First-principles data

Formula, Space group, Functional, Remark, Energy of formation [eV per atom]
Li₂KAs, #160, LDA, -, -0.64
ScYCS, #186, HSE, -, -1.47
GaCuV₂, #123, GGA-PBEsol, -, -0.15
CdPbN2, I-42d, r²SCAN, -, 0.57
TlBa₂O₃Br, #129, GAM, doubtful: it includes the strain energy of another functional's geometry, -1.68
TaPO₅, #129, LDA, doubtful: it includes the strain energy of another functional's geometry, -2.94
Ga₂Zn₂LaBa, #164, r²SCAN, -, -0.53
Ag₅Ti, #123, MACE-MPA-0 (machine-learned potential), -, 0.02
W4GeSi7, P4mm, LDA, doubtful: it includes the strain energy of another functional's geometry, -0.36
AgLaMg₂, #216, SevenNet-l3i5 (machine-learned potential), -, -0.19
AlSc₂N₃, #63, LDA, doubtful: it includes the strain energy of another functional's geometry, -1.97
InGa4AlSb6, P3m1, r²SCAN, -, -0.21